Calculated properties

CdZrSi2O7 in C2, -4.5% uniaxial strain along [100]
functional: evGW@r²SCAN
calculated E_g: 6.88 eV

rhombohedral Ru5Cu2Ni in R-3m
functional: r2SCAN
density of states N(E) averaged over approximately E_F ± 0.2 eV: 0.949 states/eV per atom
spin polarization P close to the Fermi level: 5.23 %
maximum local spin moment: 1.233 μ_B

orthorhombic RbAg2TlSe2 in Pmma
functional: HSE06
calculated E_g: 1.13 eV

orthorhombic Mg2MnPN4 in Fmm2
functional: HSE06
maximum local spin moment: 3.496 μ_B

monoclinic Ca2YRuO6 in C2/m
functional: r2SCAN
remark: not the ground state
conduction-band effective mass: 0.95 m0

C4H12Br4CuN2 in C2/c, at 9 GPa
functional: HSE06+D3
minimum optical phonon frequency ω_min at the Γ point (imaginary modes negative): 44.47 1/cm

rhombohedral ordered Ba0.5Ca1.5Pt3Cu in R3m
functional: r²SCAN+rVV10
E_form: -0.79 eV atom⁻¹

cubic Sr2MoCdO6 in Fm-3m
functional: r2SCAN
mean atomic volume: 13.8 Å3/atom

monoclinic In3NSb2 in Cm
functional: mBEEF
remark: doubtful: the cells may differ in a second way, such as a distortion that only some of them made, so their differences needn't come from the stated change
density of states N(E) averaged over approximately E_F ± 0.2 eV: 0.354 states/eV per atom

Zr2Ir3CuSi4 in P-4m2, +2% biaxial strain in the (001) plane
functional: r2SCAN
remark: doubtful
strain energy: 3.968 meV per atom

orthorhombic CaCu4SbAs in Cmmm
functional: SCAN
calculated E_g: 0.00 eV

AlRu7 in P2/m
functional: r2SCAN
average nearest-neighbor distance at the 12-coordinate Ru site: 2.682 Å